We ran harmonic transition-state theory on r²SCAN+rVV10//rev-vdW-DF2 on the surface reaction SiCl2_ads → SiCl_ads + Cl_ads on single-crystal Ru(0001) (remark: the same calculation in rev-vdW-DF2 missed its lab check on barriers) and found that its log10 k_f(200 °C) in s⁻¹ is 11.9, its log10 k_f(300 °C) in s⁻¹ is 12.0, its log10 k_f(400 °C) in s⁻¹ is 12.1, its 300 °C reverse rate constant per site at unit coverages, log10(k/s⁻¹) is 4.2 and its log10 of the reaction probability per gas-surface collision at 300 °C is 0.0. We ran harmonic transition-state theory on rev-vdW-DF2 on the surface reaction MoF5* + Si* ⟶ MoF4* + SiF* on the Mo(110) slab (remark: this method missed its lab check on barriers) and found that its log10 of the forward rate constant in site⁻¹ s⁻¹ at 200 °C and unit coverages is 5.3, its log10 of the forward rate constant in site⁻¹ s⁻¹ at 300 °C and unit coverages is 6.6, its log10 of the forward rate constant in site⁻¹ s⁻¹ at 400 °C and unit coverages is 7.6 and its 300 °C reverse rate constant per site at unit coverages, log10(k/s⁻¹) is -1.1.